Calculated properties

## W substituted for one N atom 4.3 Å below the TiN(100) surface, structural relaxation displaces tungsten from the site
rev-vdW-DF2 results
z(W) − z(top atoms of clean surface): -4.67 angstrom
W displacement from the ideal lattice site: 0.94 angstrom
closest tungsten–nitrogen contact distance: 2.21 angstrom
closest tungsten–titanium contact distance: 2.25 angstrom
Bader charge of the tungsten atom: -0.34 e
maximum host-atom displacement: 0.60 angstrom